Simulation summary

According to DFT-r2SCAN, interstitial H near the interface of SiO2 on Si0.75Ge0.25(110) strained to Si (depth of 4.3 Å in amorphous SiO2 from interface 1, 1 Si neighbor(s) in charge state +1, 1 Si neighbor(s) in charge state -1) (remark: one site in one model; shallow levels aren't counted; its rebonding leaves an atom further out short of a bond) has a stable charge with the Fermi level at the VBM of Si0.75Ge0.25 of 1 e and a stable charge with the Fermi level at the CBM of Si0.75Ge0.25 of -1 e.